Calculated properties

Within OFR2, a neutral Fe-on-Mo antisite in MoFe4 [I4/m] (25-atom cell, Mo-rich) (remark: doubtful: it includes the strain energy of another functional's geometry) is found to have a defect formation energy of -0.31 eV.